formula, space group, case, theory, remark, surface energy per unit area [J/m²]
CaY₃ZnInSe₈, No. 31, (120)-oriented surface, r2SCAN+rVV10, -, 0.68
MgSi2O5, Pnna, (010) surface, r2SCAN meta-GGA, may be polar, 3.49
LaAg₃₅, No. 123, (102)-oriented surface, r2SCAN meta-GGA, -, 1.00
Ru7IrB16, Pmm2, (210) surface, r2SCAN meta-GGA, -, 1.95